Relaxed structures from a DFT study of these cases:
- C on O's site with added H near the interface of amorphous HfO2 on amorphous InGaZnO4
- C on O's site near the interface of amorphous HfO2 on amorphous InGaZnO4

They can include metastable forms and reference structures, such as a clean host or a free molecule. Learned potentials proposed many of the starting structures, and made any amorphous part.

A periodic cell (CGa20HHf40In20O159Zn20, charge +4, net moment 1 μB), relaxed in r2SCAN:
261
Lattice="11 0 0 0 11 0 0 0 26.3517" pbc="T T T"
O 7.865 1.131 0.069
O 6.01 8.486 0.123
In 1.702 9.411 0.211
O 5.211 0.099 0.446
Ga 0.825 4.429 0.626
O 3.42 8.298 0.618
Zn 5.231 2.014 0.908
In 9.581 2.171 0.853
O 10.369 5.719 0.901
O 4.371 5.072 0.981
O 0.18 8.071 1.124
O 7.664 9.82 1.546
O 7.233 5.681 1.605
Zn 7.023 7.727 1.636
In 4.796 9.637 1.824
In 1.891 1.113 1.895
O 0.663 2.854 1.865
In 9.719 9.632 1.901
O 0.753 10.372 1.897
Zn 7.261 0.673 2.04
O 1.786 5.428 1.966
In 3.562 6.745 2.115
O 3.664 2.187 2.157
Zn 5.937 4.387 2.202
O 6.496 2.533 2.342
Ga 8.985 5.633 2.259
Zn 3.255 4.029 2.373
O 9.173 3.772 2.521
Ga 0.599 6.838 2.451
O 8.819 7.57 2.451
O 9.205 0.988 2.702
O 5.29 7.787 2.765
O 3.196 10.51 2.914
O 1.968 7.863 3.142
O 5.889 10.918 3.375
Zn 8.015 2.653 3.645
In 0.049 3.872 3.617
O 4.743 4.902 3.64
Ga 1.577 9.655 3.594
Zn 4.325 1.061 3.653
O 10.486 5.956 3.677
O 10.402 9.397 4.021
O 1.236 0.784 4.146
O 2.085 3.812 4.28
H 2.245 2.874 4.489
In 10.195 0.521 4.632
O 7.704 5.931 4.596
In 5.742 6.921 4.616
In 9.09 7.68 4.575
Ga 6.816 10.282 4.811
O 3.624 6.678 5.04
O 7.145 8.523 4.973
O 10.095 2.79 5.108
O 8.242 0.38 5.349
O 3.778 1.923 5.346
O 7.067 2.982 5.295
In 3.737 4.619 5.456
O 2.003 9.423 5.483
Ga 7.282 4.681 5.848
In 2.138 0.658 6.064
Zn 5.499 2.083 6.103
Ga 2.958 7.947 6.124
O 5.899 0.027 6.274
O 5.649 5.351 6.426
O 9.818 7.673 6.552
O 0.146 0.117 6.663
Ga 9.961 3.392 6.802
O 4.69 8.329 6.825
Zn 0.384 8.889 6.765
Ga 7.709 0.843 7.081
O 2.75 4.18 7.301
O 8.649 4.78 7.267
C 1.72 3.308 7.436
O 1.756 7.442 7.409
Ga 4.877 10.033 7.446
O 0.538 4.09 7.488
Zn 5.498 6.79 7.734
O 3.172 10.731 7.684
O 6.463 2.097 7.807
O 9.152 2.09 7.801
Ga 9.048 6.612 7.801
O 8.478 10.5 8.101
Zn 1.505 5.785 8.271
O 7.389 7.139 8.514
In 10.333 0.351 8.567
O 0.532 9.473 8.8
O 5.771 10.296 8.994
Zn 1.989 2.215 9.094
In 7.756 3.288 9.061
O 10.308 6.582 9.243
Ga 2.334 9.939 9.169
O 4.572 6.227 9.313
In 7.535 9.132 9.281
Zn 5.484 1.265 9.426
O 3.961 2.632 9.492
Ga 4.262 4.415 9.873
O 3.586 8.829 9.93
O 1.996 0.452 10.117
O 2.315 5.406 10.069
Ga 10.89 8.287 10.083
O 6.215 4.393 10.201
O 7.101 1.839 10.419
O 10.036 0.929 10.492
O 9.148 3.868 10.495
Ga 3.119 7.107 10.57
O 9.252 8.952 10.595
Ga 9.689 5.598 10.744
In 6.356 6.498 10.701
O 1.42 2.707 10.933
O 6.415 8.618 10.979
O 1.372 7.869 11.08
Ga 4.861 9.704 11.083
O 4.924 0.527 11.194
In 8.279 0.533 11.46
In 3.331 1.752 11.504
Zn 0.634 0.561 11.585
Ga 1.698 4.37 11.63
O 8.268 6.387 11.564
O 3.68 4.005 11.792
Zn 6.693 3.193 11.87
O 0.015 5.148 11.909
O 4.499 6.704 11.86
In 9.833 3.152 12.436
O 0.218 9.884 12.545
In 8.701 8.387 12.627
O 4.243 9.335 12.788
O 7.958 2.09 12.944
Ga 4.429 5.237 12.945
Ga 1.081 8.292 12.993
O 7.946 10.369 13.068
O 10.856 1.553 13.188
O 6.153 4.512 13.167
O 2.665 0.962 13.281
O 2.053 6.665 13.44
O 10.444 7.415 13.39
O 1.418 3.918 13.524
Zn 5.589 8.304 13.578
Zn 7.803 5.7 13.726
O 7.234 7.516 13.746
O 9.451 4.537 13.965
Zn 10.423 10.716 14.037
Hf 0.278 5.655 14.143
Zn 3.317 10.286 14.166
Hf 1.517 2.123 14.465
Hf 7.47 0.914 14.701
O 4.231 5.466 14.742
O 1.861 8.844 14.723
O 5.705 2.236 15.091
Hf 3.001 7.128 15.289
O 4.739 8.183 15.348
Hf 5.676 4.206 15.438
O 9.068 10.881 15.392
O 0.747 0.325 15.519
O 7.375 5.136 15.627
O 8.491 2.333 15.744
O 6.126 10.796 15.749
O 2.959 2.627 15.817
O 1.668 5.625 15.836
O 0.164 2.837 15.864
O 10.22 5.989 15.886
O 3.386 10.706 16.049
Hf 9.199 4.257 16.213
Hf 4.547 1.24 16.53
Hf 10.089 1.196 16.596
Hf 1.306 9.716 16.732
Hf 5.85 9.027 16.824
O 7.524 8.028 16.937
O 2.397 7.846 17.133
O 10.804 8.247 17.129
Hf 1.796 3.379 17.448
O 5.412 4.33 17.367
Hf 0.595 6.398 17.453
O 10.89 4.326 17.651
O 10.491 10.599 17.823
O 5.085 7.408 17.943
O 5.868 1.486 18.026
O 8.314 4.66 17.967
Hf 9.048 8.759 18.144
O 3.482 2.3 18.241
Hf 6.754 6.123 18.2
O 9.351 2.014 18.285
O 2.265 10.25 18.341
O 1.042 1.93 18.527
O 5.094 9.941 18.534
O 2.113 5.158 18.555
O 7.96 10.406 18.557
Hf 3.54 8.499 19.012
Hf 5.21 3.227 19.145
O 8.115 7.214 19.229
Hf 9.823 3.83 19.322
O 10.599 6.123 19.332
Hf 9.655 0.453 19.623
Hf 2.552 0.859 19.637
Hf 6.312 0.276 19.736
O 1.671 7.779 19.699
O 5.877 5.295 19.761
O 9.988 8.882 19.991
O 6.848 2.527 20.136
O 4.556 1.314 20.346
Hf 1.397 5.77 20.389
O 0.493 0.184 20.593
O 8.652 4.837 20.581
O 2.973 9.955 20.611
O 9.691 2.226 20.729
O 0.445 4.028 20.705
O 4.264 7.621 20.665
O 4.126 3.879 20.762
O 8.106 0.194 20.917
Hf 9.281 6.77 20.924
Hf 0.799 9.13 21.043
O 2.257 2.011 21.324
O 5.971 9.968 21.434
Hf 4.672 5.744 21.574
Hf 7.492 3.588 21.698
Hf 0.373 2.223 21.835
O 0.191 7.034 21.781
O 7.881 7.878 21.886
O 2.562 5.944 22.023
Hf 4.162 9.31 22.208
Hf 4.094 2.383 22.27
O 6.491 5.25 22.352
Hf 7.87 9.843 22.404
O 2.086 8.693 22.612
O 10.042 9.572 22.574
O 4.022 0.309 22.805
O 6.132 2.455 22.831
O 8.956 5.75 22.89
O 5.063 7.449 23.088
O 8.7 2.922 23.177
O 4.156 4.33 23.21
O 0.605 0.842 23.443
O 0.406 3.419 23.472
Hf 7.233 6.795 23.529
Hf 1.576 6.967 23.474
O 8.502 0.154 24.021
O 7.148 8.819 24.124
O 3.201 2.184 24.25
Hf 9.72 4.42 24.23
Hf 10.388 10.453 24.35
O 3.928 9.402 24.449
O 6.123 0.338 24.535
Hf 7.268 2.059 24.533
O 0.105 6.047 24.605
Hf 4.135 0.377 24.827
O 3.011 6.412 24.867
O 0.618 8.673 24.881
Hf 1.188 2.119 24.973
O 5.743 5.903 25.039
Hf 4.051 4.358 25.163
Hf 4.603 7.646 25.161
O 8.428 6.524 25.273
O 8.198 3.707 25.487
O 5.513 2.941 25.592
Hf 10.164 7.348 25.832
Hf 7.267 10.089 25.775
O 10.813 0.841 25.924
O 10.696 3.415 25.865
O 9.291 9.307 25.887
O 2.234 3.762 25.967
O 2.408 0.435 26.128
Zn 7.14 5.149 26.118

A periodic cell (CGa20HHf40In20O159Zn20, charge +3), relaxed in r2SCAN:
261
Lattice="11 0 0 0 11 0 0 0 26.3517" pbc="T T T"
O 7.807 1.061 0.061
O 5.996 8.402 0.137
In 1.7 9.324 0.231
O 5.163 0.002 0.413
Ga 0.766 4.396 0.659
O 3.396 8.205 0.693
In 9.481 2.177 0.822
O 4.376 5.22 0.777
Zn 5.267 1.91 0.88
O 10.321 5.685 0.896
O 0.129 8.015 1.121
O 7.639 9.775 1.536
O 7.183 5.653 1.611
Zn 6.969 7.699 1.707
Zn 3.246 3.928 1.79
In 1.841 1.053 1.938
O 0.651 2.823 1.908
In 4.737 9.596 1.855
In 9.682 9.58 1.914
O 0.722 10.308 1.876
Zn 7.269 0.64 2.046
O 1.737 5.343 2.016
O 3.639 2.1 2.078
O 6.512 2.538 2.248
Zn 5.907 4.368 2.244
Ga 8.937 5.616 2.258
In 3.545 6.648 2.338
Ga 0.537 6.768 2.448
O 9.098 3.735 2.461
O 8.77 7.541 2.499
O 9.18 0.953 2.701
O 5.279 7.788 2.861
O 3.154 10.481 2.954
O 1.875 7.809 3.148
O 4.371 4.754 3.329
O 5.857 10.968 3.295
In 10.928 3.781 3.606
Ga 1.508 9.596 3.593
Zn 4.277 1.103 3.676
Zn 7.968 2.649 3.682
O 10.4 5.888 3.663
O 10.355 9.375 4.016
O 1.174 0.729 4.126
In 10.134 0.487 4.648
In 9.048 7.665 4.643
O 7.552 6.018 4.69
In 5.702 7.168 4.836
Ga 6.713 10.389 4.812
O 3.581 6.622 4.904
O 1.611 3.998 4.96
O 7.175 8.669 5.021
O 9.861 2.804 5.097
O 6.728 3.093 5.086
O 3.693 2.067 5.345
In 3.801 4.472 5.275
O 8.128 0.482 5.386
O 2.031 9.345 5.442
Ga 7.127 4.67 5.869
In 2.172 0.476 5.975
O 5.42 10.971 5.981
Zn 5.472 1.966 6.113
Ga 2.885 7.809 6.091
C 1.384 3.817 6.225
O 5.445 5.335 6.37
O 9.725 7.693 6.632
O 0.118 10.979 6.584
O 4.692 8.193 6.743
Ga 10.424 3.46 6.779
Zn 0.311 8.882 6.866
O 2.337 4.139 6.996
Ga 8.012 0.998 7.146
O 8.099 4.812 7.42
O 1.726 7.464 7.449
Ga 4.827 9.937 7.36
O 6.588 2.044 7.708
O 10.592 5.047 7.726
O 3.14 10.657 7.698
O 9.387 2.237 7.767
Ga 9.192 6.37 7.819
Zn 5.572 6.704 7.77
H 1.118 1.805 8
O 8.656 10.652 8.213
Zn 1.17 5.908 8.454
In 10.556 0.53 8.588
O 7.414 7.142 8.585
O 5.891 10.285 8.767
O 0.567 9.584 8.9
In 7.873 3.392 8.989
Zn 2.124 2.155 9.15
In 7.628 9.149 9.182
Ga 2.39 9.909 9.248
Zn 5.645 1.222 9.329
O 4.575 6.174 9.316
O 4.027 2.645 9.351
O 10.256 6.859 9.487
Ga 4.393 4.379 9.87
O 3.711 8.792 9.886
O 2.253 5.478 10.087
O 6.284 4.41 10.216
O 2.221 0.358 10.327
O 7.256 1.854 10.307
Ga 10.875 8.501 10.257
O 10.166 1.081 10.546
O 9.096 3.985 10.591
In 6.431 6.558 10.628
Ga 3.158 7.106 10.557
O 9.211 9.211 10.71
O 1.573 2.7 10.941
Ga 9.719 5.699 10.85
O 6.477 8.68 10.935
O 5.079 0.521 11.094
O 1.46 8.008 11.107
Ga 4.915 9.697 11.09
In 8.379 0.481 11.377
In 3.488 1.725 11.526
Zn 0.74 0.591 11.612
Ga 1.769 4.381 11.613
O 3.78 4.01 11.728
O 8.269 6.461 11.666
Zn 6.869 3.231 11.797
O 0.066 5.113 11.94
O 4.571 6.734 11.853
In 9.882 3.126 12.399
O 0.252 9.909 12.551
In 8.682 8.445 12.695
O 4.28 9.371 12.785
O 8.035 2.071 12.898
Ga 4.542 5.235 12.895
Ga 1.13 8.319 13.007
O 7.958 10.432 13.081
O 10.977 1.593 13.215
O 6.233 4.486 13.165
O 2.841 1.009 13.342
O 10.478 7.422 13.349
O 1.553 3.953 13.514
O 2.079 6.687 13.452
Zn 5.596 8.284 13.556
Zn 7.834 5.727 13.701
O 7.253 7.559 13.851
O 9.497 4.53 13.956
Zn 10.51 10.766 14.049
Hf 0.317 5.651 14.12
Zn 3.378 10.283 14.206
Hf 1.619 2.168 14.449
Hf 7.544 0.91 14.671
O 4.274 5.464 14.692
O 1.898 8.855 14.739
O 5.782 2.23 15.075
Hf 3.028 7.102 15.284
O 4.741 8.188 15.332
Hf 5.705 4.198 15.408
O 9.153 10.905 15.393
O 0.833 0.33 15.539
O 7.395 5.15 15.618
O 8.587 2.346 15.723
O 6.203 10.797 15.749
O 3.053 2.66 15.829
O 1.703 5.598 15.842
O 0.276 2.846 15.86
O 10.259 6 15.868
O 3.486 10.688 16.088
Hf 9.214 4.278 16.182
Hf 4.607 1.253 16.516
Hf 10.175 1.221 16.61
Hf 1.308 9.694 16.736
Hf 5.847 9.039 16.806
O 7.517 8.03 16.939
O 2.401 7.824 17.131
O 10.81 8.235 17.134
O 5.436 4.298 17.344
Hf 1.828 3.373 17.436
Hf 0.612 6.385 17.445
O 10.896 4.311 17.642
O 10.498 10.587 17.823
O 8.322 4.65 17.948
O 5.079 7.392 17.918
O 5.882 1.463 18.041
Hf 9.048 8.746 18.14
Hf 6.75 6.112 18.175
O 9.36 1.992 18.293
O 3.493 2.288 18.259
O 2.275 10.221 18.342
O 1.052 1.889 18.468
O 2.12 5.146 18.558
O 5.115 9.906 18.555
O 7.966 10.389 18.573
Hf 3.545 8.477 19.007
Hf 5.222 3.216 19.141
O 8.112 7.194 19.216
Hf 9.816 3.813 19.303
O 10.595 6.104 19.321
Hf 9.642 0.432 19.625
Hf 2.552 0.836 19.628
O 5.854 5.287 19.729
O 1.668 7.758 19.695
Hf 6.306 0.244 19.752
O 9.985 8.865 19.99
O 6.85 2.508 20.14
O 4.554 1.276 20.358
Hf 1.385 5.749 20.382
O 0.488 0.169 20.587
O 8.636 4.813 20.556
O 2.969 9.926 20.613
O 9.677 2.212 20.743
O 0.441 3.999 20.692
O 4.261 7.597 20.664
O 4.132 3.841 20.754
O 8.097 0.169 20.93
Hf 9.268 6.74 20.913
Hf 0.798 9.112 21.036
O 2.248 1.986 21.32
O 5.96 9.936 21.451
Hf 4.664 5.711 21.561
Hf 7.51 3.555 21.701
Hf 0.365 2.206 21.844
O 0.177 7.008 21.773
O 7.872 7.84 21.876
O 2.551 5.917 22.01
Hf 4.155 9.25 22.22
Hf 4.09 2.338 22.266
O 6.486 5.211 22.315
Hf 7.862 9.802 22.406
O 2.074 8.666 22.61
O 10.035 9.546 22.579
O 3.981 0.253 22.818
O 6.129 2.413 22.819
O 8.942 5.691 22.871
O 5.047 7.401 23.097
O 8.685 2.894 23.208
O 4.149 4.291 23.179
O 0.59 0.813 23.454
O 0.396 3.393 23.489
Hf 7.206 6.747 23.526
Hf 1.555 6.936 23.464
O 8.479 0.123 24.014
O 7.154 8.768 24.121
O 3.189 2.163 24.265
Hf 9.692 4.401 24.254
Hf 10.362 10.421 24.362
O 6.087 0.29 24.524
Hf 7.245 1.999 24.527
O 3.92 9.312 24.485
O 0.09 6.015 24.601
Hf 4.091 0.301 24.832
O 2.975 6.337 24.827
O 0.601 8.637 24.884
Hf 1.165 2.068 24.992
O 5.77 5.846 24.964
Hf 4.045 4.306 25.13
Hf 4.566 7.542 25.231
O 8.429 6.416 25.252
O 8.206 3.624 25.549
O 5.511 2.91 25.582
Hf 10.133 7.318 25.818
Hf 7.216 10.023 25.779
O 10.747 0.835 25.922
O 10.706 3.388 25.872
O 9.256 9.257 25.869
O 2.349 0.374 26.104
O 2.263 3.685 26.097
Zn 7.094 5.075 26.131

A periodic cell (CGa20HHf40In20O159Zn20, charge +3), relaxed in r2SCAN:
261
Lattice="11 0 0 0 11 0 0 0 26.3517" pbc="T T T"
O 7.855 1.105 0.053
O 6.026 8.453 0.127
In 1.714 9.384 0.283
O 5.189 0.064 0.403
Ga 0.805 4.436 0.7
O 3.43 8.261 0.666
In 9.519 2.235 0.842
O 4.4 5.253 0.768
Zn 5.282 1.967 0.906
O 10.37 5.729 0.87
O 0.159 8.066 1.138
O 7.698 9.821 1.505
O 7.242 5.697 1.597
Zn 7.003 7.739 1.682
Zn 3.293 3.979 1.843
In 4.765 9.651 1.835
In 9.726 9.631 1.921
O 0.757 10.36 1.943
Zn 7.301 0.692 2.002
In 1.867 1.107 2.007
O 0.721 2.896 1.977
O 3.673 2.147 2.097
O 1.772 5.41 2.058
O 6.568 2.628 2.235
Zn 5.938 4.445 2.234
Ga 9.006 5.678 2.239
In 3.583 6.717 2.288
O 9.22 3.818 2.481
Ga 0.611 6.874 2.5
O 8.803 7.598 2.453
O 9.171 1.031 2.727
O 5.311 7.846 2.838
O 3.215 10.527 2.999
O 1.962 7.932 3.126
O 5.907 0.008 3.204
O 4.44 4.909 3.336
Zn 8.048 2.718 3.615
Zn 4.303 1.099 3.733
In 0.058 3.911 3.692
O 10.441 5.998 3.669
Ga 1.613 9.71 3.733
O 10.253 9.453 4.053
O 1.198 0.708 4.188
O 7.592 6.125 4.626
In 9.024 7.758 4.595
In 10.068 0.523 4.681
In 5.666 7.228 4.817
Ga 6.682 10.437 4.759
O 9.9 2.758 5.029
O 3.578 6.678 4.983
O 1.576 4.139 5.141
O 7.129 8.719 5.056
O 3.836 2.355 5.194
O 6.989 3.162 5.151
In 3.753 4.559 5.26
O 8.043 0.453 5.513
O 1.825 9.207 5.562
O 5.262 0.124 5.74
Ga 7.208 4.807 5.806
Zn 5.552 2.135 5.997
In 1.923 1.305 6.12
Ga 2.814 7.798 6.201
C 1.559 3.597 6.447
O 5.563 5.432 6.359
O 0.025 0.182 6.601
O 9.802 7.728 6.578
Ga 9.804 3.379 6.725
O 4.633 8.343 6.731
Zn 0.23 9.143 6.715
O 2.652 4.139 7.114
O 0.44 4.097 7.186
O 8.564 4.808 7.235
Ga 4.7 10.139 7.165
Ga 7.678 0.739 7.315
O 6.425 2.117 7.728
Zn 5.424 6.829 7.718
O 1.96 7.343 7.743
O 3.076 10.883 7.667
Ga 9.054 6.606 7.786
O 9.08 2.14 7.852
Zn 1.608 5.553 8.182
O 8.708 10.525 8.239
H 0.806 1.882 8.321
O 6.114 10.499 8.301
O 7.361 7.126 8.478
In 10.466 0.556 8.641
O 0.548 9.546 8.767
In 7.694 3.33 9.027
Ga 2.36 9.951 9.131
O 10.275 6.542 9.24
In 7.569 9.132 9.162
Zn 5.442 1.224 9.282
Zn 2.023 2.105 9.258
O 4.538 6.182 9.252
O 3.908 2.596 9.463
O 3.653 8.821 9.843
Ga 4.238 4.379 9.895
Ga 10.919 8.261 9.964
O 2.349 5.276 10.071
O 6.186 4.407 10.17
O 2.101 0.272 10.367
O 7.025 1.849 10.366
Ga 3.104 7.065 10.368
O 9.059 3.873 10.522
O 9.278 8.899 10.548
O 9.998 1.011 10.63
In 6.365 6.525 10.633
Ga 9.692 5.579 10.762
O 6.381 8.668 10.796
O 4.944 0.373 10.975
O 1.4 7.844 11.002
O 1.492 2.61 11.07
Ga 4.788 9.576 11.161
In 8.167 0.51 11.409
Zn 0.61 0.462 11.623
In 3.424 1.637 11.559
O 8.257 6.387 11.556
Ga 1.762 4.31 11.663
O 4.492 6.708 11.75
Zn 6.755 3.247 11.837
O 3.759 3.946 11.815
O 0.042 5.045 11.879
In 9.875 3.045 12.364
In 8.81 8.412 12.584
O 0.147 9.786 12.574
O 7.955 2.068 12.915
Ga 4.473 5.284 12.892
Ga 1.11 8.221 12.938
O 4.347 9.319 12.896
O 7.894 10.351 13.043
O 6.198 4.553 13.139
O 10.93 1.51 13.246
O 10.486 7.322 13.335
O 2.839 0.954 13.396
O 2.089 6.632 13.416
O 1.494 3.903 13.552
Zn 7.87 5.7 13.669
Zn 5.757 8.394 13.717
O 7.366 7.55 13.751
O 9.499 4.465 13.931
Hf 0.307 5.596 14.121
Zn 10.485 10.681 14.086
Zn 3.354 10.238 14.256
Hf 1.574 2.107 14.47
Hf 7.497 0.9 14.681
O 4.273 5.487 14.699
O 1.889 8.821 14.7
O 5.745 2.234 15.08
Hf 3.027 7.116 15.274
Hf 5.703 4.21 15.402
O 4.771 8.185 15.395
O 9.091 10.865 15.385
O 0.794 0.292 15.545
O 7.411 5.124 15.578
O 8.535 2.313 15.732
O 6.152 10.783 15.737
O 3.003 2.627 15.844
O 1.702 5.619 15.826
O 0.23 2.801 15.886
O 10.249 5.961 15.858
O 3.433 10.681 16.13
Hf 9.209 4.244 16.185
Hf 4.576 1.25 16.534
Hf 10.119 1.181 16.598
Hf 1.322 9.686 16.76
O 7.529 8.015 16.947
Hf 5.868 9.046 16.877
O 2.413 7.832 17.129
O 10.811 8.224 17.127
O 5.444 4.321 17.338
Hf 0.61 6.374 17.435
Hf 1.816 3.357 17.46
O 10.903 4.311 17.642
O 10.499 10.58 17.825
O 8.327 4.649 17.941
O 5.886 1.479 18.032
O 5.102 7.415 17.97
Hf 6.769 6.119 18.194
Hf 9.061 8.747 18.152
O 9.37 1.989 18.289
O 3.502 2.288 18.262
O 2.249 10.23 18.378
O 1.057 1.918 18.55
O 2.123 5.147 18.553
O 5.104 9.943 18.581
O 7.956 10.384 18.557
Hf 3.55 8.495 19.037
Hf 5.234 3.229 19.144
O 8.132 7.201 19.231
Hf 9.838 3.809 19.31
O 10.612 6.119 19.32
Hf 9.679 0.433 19.637
Hf 2.57 0.848 19.662
O 5.873 5.292 19.738
O 1.688 7.772 19.711
Hf 6.328 0.274 19.761
O 10.002 8.905 19.99
O 6.865 2.523 20.14
O 4.574 1.304 20.366
Hf 1.404 5.766 20.384
O 8.652 4.818 20.544
O 0.512 0.181 20.613
O 2.995 9.947 20.63
O 9.707 2.217 20.743
O 0.446 4.026 20.712
O 4.28 7.618 20.681
O 4.144 3.862 20.756
O 8.126 0.182 20.92
Hf 9.293 6.737 20.925
Hf 0.812 9.127 21.057
O 2.266 2.011 21.342
O 5.991 9.965 21.458
Hf 4.683 5.732 21.574
Hf 7.529 3.577 21.709
O 0.198 7.03 21.773
Hf 0.385 2.23 21.866
O 7.913 7.862 21.879
O 2.569 5.935 22.012
Hf 4.187 9.284 22.236
Hf 4.113 2.37 22.281
O 6.512 5.237 22.317
Hf 7.899 9.823 22.409
O 2.101 8.689 22.62
O 10.079 9.569 22.585
O 4.009 0.292 22.824
O 6.152 2.445 22.823
O 8.967 5.696 22.861
O 5.077 7.426 23.098
O 8.712 2.923 23.213
O 4.176 4.323 23.186
O 0.626 0.846 23.475
O 0.424 3.418 23.508
Hf 7.239 6.771 23.528
Hf 1.59 6.961 23.473
O 8.517 0.142 24.012
O 7.18 8.794 24.113
O 3.225 2.202 24.286
Hf 9.731 4.431 24.267
Hf 10.404 10.445 24.374
O 6.124 0.327 24.52
Hf 7.274 2.035 24.539
O 3.969 9.35 24.471
O 0.116 6.051 24.587
Hf 4.124 0.337 24.845
O 3.011 6.368 24.828
O 0.648 8.672 24.908
Hf 1.202 2.095 25.024
O 5.809 5.884 24.968
Hf 4.069 4.332 25.144
O 8.472 6.448 25.236
Hf 4.602 7.58 25.222
O 5.551 2.951 25.59
O 8.252 3.656 25.56
Hf 10.176 7.35 25.825
O 9.291 9.279 25.846
Hf 7.264 10.058 25.767
O 10.777 0.859 25.946
O 10.752 3.418 25.901
O 2.381 0.412 26.12
O 2.291 3.729 26.114
Zn 7.136 5.108 26.127
